formula; symmetry; case; experimental value; method; remark; result
tetragonal spinel LiZnNbO4; -; under uniaxial strain of +1.6% in the [001] direction; -; DFT (PBEsol); -; "hole effective mass (harmonic mean over directions) 2.551 mₑ; E(ε) − E(0) 0.671 meV per atom; longitudinal stress in uniaxial tension (+) or compression (−) 1.451 GPa"
Y3In5N8; Cmm2; -2.4% (001) biaxial strain; -; DFT (PBE); -; hole effective mass (harmonic mean over directions) 0.615 mₑ
ordered W0.5Mo0.5S2; P-6m2; +2.4% (0001) biaxial strain, out-of-plane dimension fixed; -; vdW-DF; -; "hole effective mass (harmonic mean over directions) 0.788 mₑ; E(ε) − E(0) 17.34 meV per atom; average in-plane stress (σ_xx + σ_yy)/2 (tensile > 0) 5.576 GPa"
ZrMoO5; I4mm; at 4 GPa; -; DFT-LDA; doubtful; hole effective mass (harmonic mean over directions) 1.475 mₑ
YGe2NbO8; I-4; -2% uniaxial strain along [100]; -; DFT (PBEsol); -; "hole effective mass (harmonic mean over directions) 1.341 mₑ; E(ε) − E(0) 3.491 meV per atom; longitudinal stress in uniaxial tension (+) or compression (−) -4.993 GPa"
BaSrZrGeO6; F-43m; -; -; DFT (PBEsol); doubtful; hole effective mass (harmonic mean over directions) 1.159 mₑ
ZrHfO4; P21/c; -; -; r2SCAN meta-GGA; -; hole effective mass (harmonic mean over directions) 2.006 mₑ
Ta3N5; Cmcm; +0.8% biaxial strain in the (001) plane; -; DFT (PBE); doubtful; hole effective mass (harmonic mean over directions) 0.557 mₑ
InAlO3; Cm; +1.6% (010) biaxial strain, out-of-plane dimension fixed; -; DFT (PBEsol); doubtful; hole effective mass (harmonic mean over directions) 2.992 mₑ
Ag2SnCSiO7; P2_1/m; -; -; DFT (PBEsol); doubtful; hole effective mass (harmonic mean over directions) 4.729 mₑ
ordered WS0.75Se1.25; Pm; strained +1.2% in shear between [010] and [001]; -; PBE+D3(BJ); -; "hole effective mass (harmonic mean over directions) 0.747 mₑ; E(ε) − E(0) 0.201 meV per atom; shear stress component 0.278 GPa"
ordered WS0.5Se1.5; -; free-standing 2D crystal, uniaxial strain of +1.6% in the sheet plane, transverse to the shortest primitive vector; -; GFN1-xTB (tight binding); -; "hole effective mass (harmonic mean over directions) 0.774 mₑ; E(ε) − E(0) 2.550 meV per atom; 2D uniaxial stress σ (positive in tension) 1.629 N/m"
BaPbTi2O6; Pmm2; strained +1.5% in shear between [001] and [010]; -; PW91; doubtful; hole effective mass (harmonic mean over directions) 0.911 mₑ
GaSBr; Pmmn; -; -; r2SCAN meta-GGA; -; hole effective mass (harmonic mean over directions) 0.693 mₑ
rocksalt CsCl; -; -; -; PBE+D3(BJ); doubtful; hole effective mass (harmonic mean over directions) 1.875 mₑ
LiSiNO; Pca2_1; under uniaxial strain of -2.4% in the [010] direction; -; DFT (PBE); -; "hole effective mass (harmonic mean over directions) 2.261 mₑ; E(ε) − E(0) 2.867 meV per atom; longitudinal stress in uniaxial tension (+) or compression (−) -3.834 GPa"
KYSn2O6; Amm2; -; -; DFT (PBEsol); -; hole effective mass (harmonic mean over directions) 1.600 mₑ
PbCdSe2; Cm; -; -; DFT (PBEsol); -; hole effective mass (harmonic mean over directions) 0.707 mₑ
ordered Ge0.5Si0.5O2; Cmmm; -; -; DFT-LDA; -; hole effective mass (harmonic mean over directions) 1.261 mₑ
ordered MoSe1.5Te0.5; Imm2; -; -; vdW-DF2; -; hole effective mass (harmonic mean over directions) 1.129 mₑ
Pb2SnTiO6; Fm-3m; at 4.5 GPa; -; r2SCAN meta-GGA; -; hole effective mass (harmonic mean over directions) 0.553 mₑ
ordered Sc0.5In0.25Al0.25N; Pmmm; +1.5% (001) biaxial strain; -; DFT (PBE); -; "hole effective mass (harmonic mean over directions) 0.301 mₑ; E(ε) − E(0) 6.490 meV per atom; average in-plane stress (σ_xx + σ_yy)/2 (tensile > 0) 6.247 GPa"
ordered Hf0.4Zr0.6O2; R-3m; -; -; DFT (PBE); -; hole effective mass (harmonic mean over directions) 0.718 mₑ
B6N5P; R3; -3.6% (0001) biaxial strain; -; GLLB-SC; -; hole effective mass (harmonic mean over directions) 0.746 mₑ
Mg4CBr4; I4/mmm; external pressure of 6 GPa; -; DFT (PBE); doubtful; hole effective mass (harmonic mean over directions) 0.450 mₑ
TiO2; Fm-3m; in the unit cell of ZrO2; unstrained TiO2 (anatase, I41/amd): hole mass = 0.8 m_e (298 K); DFT-LDA; -; hole effective mass (harmonic mean over directions) 0.563 mₑ
B-Nb2O5; -; under uniaxial strain of -1.6% in the [010] direction; -; DFT (PBE); -; hole effective mass (harmonic mean over directions) 3.178 mₑ
Sr2ZnN2; I4/mmm; -2% (100) biaxial strain; -; DFT (PBEsol); doubtful; hole effective mass (harmonic mean over directions) 0.763 mₑ
Pb9TiO11; P4; -2.25% (001) biaxial strain, out-of-plane dimension fixed; -; PBE+D3(BJ); -; "hole effective mass (harmonic mean over directions) 1.516 mₑ; E(ε) − E(0) 10.24 meV per atom; average in-plane stress (σ_xx + σ_yy)/2 (tensile > 0) -3.805 GPa"
Cd2Zn6SeS5Te2; Cmm2; +1% biaxial strain in the (001) plane; -; DFT (PBE); -; "hole effective mass (harmonic mean over directions) 0.264 mₑ; E(ε) − E(0) 0.824 meV per atom; average in-plane stress (σ_xx + σ_yy)/2 (tensile > 0) 0.645 GPa"
InCu7O4; P2/m; -; -; r2SCAN meta-GGA; doubtful; hole effective mass (harmonic mean over directions) 0.972 mₑ
cubic SrTiO3; Pm-3m; -; -; DFT-LDA; doubtful; hole effective mass (harmonic mean over directions) 1.125 mₑ